homogeneous gas-phase protolytic reaction between IrF6 and CH3SH producing Ir(CH3S)F5 and HF
functional: r2SCAN-D4 on a saddle from the learned potential OrbMol-v2
remark: not checked against measurements; DFT didn't confirm this saddle; strong spin-orbit coupling is left out
transition-state electronic energy relative to the separated reactants (quartet path, step 1 of 2): -20.3 kJ/mol

the reaction MoH2Cp2* → MoHCp2* + H* on Mo(321) precovered with 10.8 O per nm², 1.67 nm² cell
functional: r2SCAN+rVV10//rev-vdW-DF2
remark: the same calculation in rev-vdW-DF2 missed its lab check on clean surfaces' barriers; an adsorbate's ring lies on the surface, and has nearly left its metal; an adsorbed state may be short-lived; it may split as it lands; no saddle, as the path falls straight to the products; the top lies below the separated reactants or products
top of the proposed energy profile, referenced to the adsorbed reactant: -0.04 eV

polar Pca2₁ phase of HfO2 with 6.25 cat.% Li and compensating vacancies on 4.69% of O sites, stress-free, one quasi-random Hf30Li2O61 cell
functional: LDA
remark: not checked against measurements
direction-averaged optical permittivity: 4.95

the aqueous equilibrium [Co(C2H4NO2)(H2O)4]²⁺ + C2H4NO2⁻ ⇌ [Co(C2H4NO2)2(H2O)2]⁺ + 2 H2O, ligand, in any protonation state: glycinate
functional: ωB97M-V/C-PCM//B3LYP-D4 with no outer waters
remark: the same calculation in ωB97M-V/SMD missed its lab check
decadic logarithm of the complexation constant at 25 °C: 31.8

reaction CuCl* → Cu* + Cl* on Al-terminated θ-CuAl2(001) precovered with 19.2 H per nm², 1.46 nm² cell
functional: optB88-vdW//rev-vdW-DF2
remark: this method puts whole depositions too far uphill; the surface itself rearranges
reaction energy relative to isolated adsorbed species, without coadsorbate interactions: 0.02 eV

hydroxylated α-Al2O3(0001) surface with 15.3 bridging OH groups per nm², band of the skeletal bend at C bonded to O and Ru (mixed with the skeletal bend at Ru bonded to six C and O; the lower in wavenumber of 2 such; one mode per cell) at the reacting site after the step Ru(chd)(CO)3 → Ru(chd)(CO)2* + CO (chd = 1,3-cyclohexadiene), 1.4 nm² cell
functional: rev-vdW-DF2
remark: such values missed their lab check in r2SCAN+rVV10; the product may have lower forms; less sure, as it couples to atoms that were held
band position (harmonic approximation): 422 cm^-1

bare Ru(0001), C atom (bonded to 3 H and N; one of 4 alike) of intact adsorbed Mo(NtBu)2(NMe2)2, coverage 0.63 per nm²
functional: r2SCAN+rVV10
remark: partly dissociated, with a bond stretched by over 18%
bonded C–H distance: 1.10 Å
bonded C–N distance: 1.45 Å
height h above the top non-H atom of the adsorbate-free slab: 3.3 Å

MoI4 adsorbed on Si-terminated Mo3Si(110) precovered with 17.7 Mo per nm², 1.35 nm² cell
functional: rev-vdW-DF2
remark: an adsorbed state may be short-lived; it may split as it lands
minimum Mo-Mo bond length between adsorbate and surface: 2.21 Å
nearest-neighbour I_ads–Mo_surf distance: 2.78 Å
longest Mo–I bond in the adsorbed species: 3.05 Å